| Compound | Case | Theory | ⁷⁵As nuclear quadrupole coupling constant [MHz] | Voronoi spin population of the atom [electrons] |
|---|---|---|---|---|
| gallium monoarsenide (GaAs) | $\mathrm{N_{As}}$–$\mathrm{H_{i}}$ complex, charge 0, spin 1/2, about C3v symmetry, nucleus: As with 4 Ga at 2.45 to 2.46 Å, 10.3 Å from the atom with the most spin, mean of 3 alike | DD-PBE0 on HSE06 geometries | 1.92 | 0.002 |